We ran rVV10 on WZrSTe<sub>3</sub> (P3m1) and found that its formation energy is -0.42 eV per atom.

We ran GGA-PBE on Sn<sub>3</sub>SiO<sub>8</sub> (C2) (remark: doubtful: it includes the strain energy of another functional's geometry) and found that its formation energy is -1.79 eV per atom.

When NaLiS2 (P3m1) is calculated with GGA-PBE, the formation energy is -0.87 eV per atom.

When Si6Ge5Sn (P3m1) is calculated with GGA-PBEsol, the formation energy is 0.06 eV per atom.

We ran GGA-PBE on Nb<sub>4</sub>Se<sub>3</sub> (R-3m) (remark: doubtful: it includes the strain energy of another functional's geometry) and found that its formation energy is -0.22 eV per atom.

When Mo<sub>2</sub>Nb<sub>3</sub>N<sub>5</sub> (R-3m) is calculated with PET-MAD-S 1.6 (machine-learned potential), the formation energy is -0.73 eV per atom.

We ran r²SCAN on Ca<sub>3</sub>Ag<sub>3</sub>AsP<sub>2</sub> (P-62c) and found that its formation energy is -0.88 eV per atom.

We ran GGA-PBE on CuCd<sub>2</sub>Zn<sub>3</sub>O<sub>6</sub> (P3m1) and found that its formation energy is -1.07 eV per atom.

When Ba<sub>2</sub>SrTi<sub>3</sub>O<sub>9</sub> (P4/mmm) is calculated with r²SCAN, the formation energy is -3.46 eV per atom.

We ran revPBE on AlB2-type ZrB2 (P6/mmm) and found that its formation energy is -1.00 eV per atom. When it is measured, the formation enthalpy is -322.59 kJ/mol (298 K).

When Al<sub>3</sub>NAs<sub>2</sub> (Imm2) is calculated with revPBE, the formation energy is -0.58 eV per atom.

When tungsten triselenide (WSe<sub>3</sub>) (P4/nmm) is calculated with AM05 (remark: doubtful: it relaxed to a cell whose proportions differ from the given one's by over 8%), the formation energy is 0.27 eV per atom.

When TiMoN<sub>2</sub> (P4/mmm) is calculated with PET-OMAD-S (machine-learned potential), the formation energy is -1.10 eV per atom.

When MnNiPt2O6 (Pbam) is calculated with PBE+U, the formation energy is -1.15 eV per atom.

When pseudobrookite-type magnesium dititanate is calculated with WC (remark: doubtful: it includes the strain energy of another functional's geometry), the formation energy is -3.06 eV per atom. In the lab, it shows a formation enthalpy of -2508.1 kJ/mol (298 K).

When LaAgO2 (P-6m2) is calculated with GGA-PBE, the formation energy is -2.00 eV per atom.